compound & system & method & remark & result \\
\hline
amorphous In-Ga-Zn oxide (In:Ga:Zn = 10:1:1) & metal atom (of those within 4 Å) whose 1s level changes most at an O vacancy (charge +2) & r2SCAN meta-GGA & such values missed their lab check, which had only other elements; a learned potential made the glass; some sites aren't minima in HSE06; some sites include a lasting rearrangement of the glass & average absolute ¹¹⁵In quadrupole coupling constant C_Q over 26 sites occupied by In 271 MHz; smallest absolute ¹¹⁵In quadrupole coupling constant C_Q among 26 sites where the atom is In 63 MHz; max abs(C_Q) for ¹¹⁵In over 26 sites where that atom is In 549 MHz; standard deviation (1σ) of the magnitude of the ¹¹⁵In quadrupolar coupling constant C_Q over 26 In sites 114 MHz; ¹¹⁵In NMR quadrupolar coupling magnitude abs(C_Q), averaged over the 5 sites with 4 In–O bonds each 391 MHz; ¹¹⁵In NMR quadrupolar coupling magnitude abs(C_Q), averaged over the 19 sites with 5 In–O bonds each 254 MHz \\
amorphous In₂O₃ & nearest metal to an H on metal at an O vacancy holding two H (charge +2) & LAK on r²SCAN geometries & such values missed their lab check, which had only other elements; a learned potential made the glass & average absolute ¹¹⁵In quadrupole coupling constant C_Q over 7 sites occupied by In 243 MHz; smallest absolute ¹¹⁵In quadrupole coupling constant C_Q among 7 sites where the atom is In 82 MHz; max abs(C_Q) for ¹¹⁵In over 7 sites where that atom is In 359 MHz; standard deviation (1σ) of the magnitude of the ¹¹⁵In quadrupolar coupling constant C_Q over 7 In sites 101 MHz \\
amorphous 4:1:1 indium-gallium-zinc oxide & metal with a share of the trapped electrons at an O vacancy (charge 0) & HSE06 on r²SCAN geometries & such values missed their lab check, which had only other elements; a learned potential made the glass; some sites may ionize in a larger cell; some sites aren't minima in HSE06; some sites include a lasting rearrangement of the glass & average absolute ¹¹⁵In quadrupole coupling constant C_Q over 36 sites occupied by In 252 MHz; smallest absolute ¹¹⁵In quadrupole coupling constant C_Q among 36 sites where the atom is In 89 MHz; max abs(C_Q) for ¹¹⁵In over 36 sites where that atom is In 479 MHz; standard deviation (1σ) of the magnitude of the ¹¹⁵In quadrupolar coupling constant C_Q over 36 In sites 86 MHz; ¹¹⁵In NMR quadrupolar coupling magnitude abs(C_Q), averaged over the 5 sites with 3 In–O bonds each 335 MHz; ¹¹⁵In NMR quadrupolar coupling magnitude abs(C_Q), averaged over the 24 sites with 4 In–O bonds each 250 MHz \\
amorphous In-Ga-Zn oxide (In:Ga:Zn = 2:1:1) & nearest metal to an H on metal at an O vacancy holding two H (charge 0) & LAK on r²SCAN geometries & such values missed their lab check, which had only other elements; a learned potential made the glass; some sites include a lasting rearrangement of the glass & average absolute ¹¹⁵In quadrupole coupling constant C_Q over 8 sites occupied by In 252 MHz; smallest absolute ¹¹⁵In quadrupole coupling constant C_Q among 8 sites where the atom is In 114 MHz; max abs(C_Q) for ¹¹⁵In over 8 sites where that atom is In 374 MHz; standard deviation (1σ) of the magnitude of the ¹¹⁵In quadrupolar coupling constant C_Q over 8 In sites 85 MHz; ¹¹⁵In quadrupole coupling constant magnitude C_Q averaged over the 5 sites where the ¹¹⁵In bonds to 4 O and 1 H 277 MHz; ¹¹⁵In quadrupole coupling constant magnitude C_Q averaged over the 3 sites where the ¹¹⁵In bonds to 5 O and 1 H 212 MHz \\
amorphous 3:1:2 indium-gallium-zinc oxide & nearest metal to an H on metal at interstitial H (charge -1) & LAK on r²SCAN geometries & such values missed their lab check, which had only other elements; a learned potential made the glass; some sites include a lasting rearrangement of the glass; most sites probably have a lower form & average absolute ¹¹⁵In quadrupole coupling constant C_Q over 10 sites occupied by In 327 MHz; smallest absolute ¹¹⁵In quadrupole coupling constant C_Q among 10 sites where the atom is In 180 MHz; max abs(C_Q) for ¹¹⁵In over 10 sites where that atom is In 571 MHz; standard deviation (1σ) of the magnitude of the ¹¹⁵In quadrupolar coupling constant C_Q over 10 In sites 127 MHz; ¹¹⁵In quadrupole coupling constant magnitude C_Q averaged over the 4 sites where the ¹¹⁵In bonds to 4 O and 1 H 321 MHz; ¹¹⁵In quadrupole coupling constant magnitude C_Q averaged over the 6 sites where the ¹¹⁵In bonds to 5 O and 1 H 330 MHz \\
amorphous 4:2:3 indium-gallium-zinc oxide & metal atom (of those within 4 Å) whose 1s level changes most at interstitial H (charge +1) & r2SCAN meta-GGA & such values missed their lab check, which had only other elements; a learned potential made the glass; some sites aren't minima in HSE06; some sites include a lasting rearrangement of the glass & average absolute ¹¹⁵In quadrupole coupling constant C_Q over 10 sites occupied by In 196 MHz; smallest absolute ¹¹⁵In quadrupole coupling constant C_Q among 10 sites where the atom is In 40 MHz; max abs(C_Q) for ¹¹⁵In over 10 sites where that atom is In 346 MHz; standard deviation (1σ) of the magnitude of the ¹¹⁵In quadrupolar coupling constant C_Q over 10 In sites 84 MHz; ¹¹⁵In NMR quadrupolar coupling magnitude abs(C_Q), averaged over the 6 sites with 5 In–O bonds each 200 MHz \\
amorphous indium-gallium oxide (1:1 In:Ga) & metal with a share of the trapped electrons at an O vacancy holding one H (charge -1; with two electrons trapped on metals) & HSE06 on r²SCAN geometries & such values missed their lab check, which had only other elements; a learned potential made the glass; some sites may ionize in a larger cell; some sites aren't minima in HSE06; some sites include a lasting rearrangement of the glass; most sites are probably less stable than at charge +1 & ¹¹⁵In NMR quadrupolar coupling magnitude abs(C_Q), averaged over the 13 sites with 4 In–O bonds each 313 MHz; ¹¹⁵In NMR quadrupolar coupling magnitude abs(C_Q), averaged over the 8 sites with 5 In–O bonds each 256 MHz \\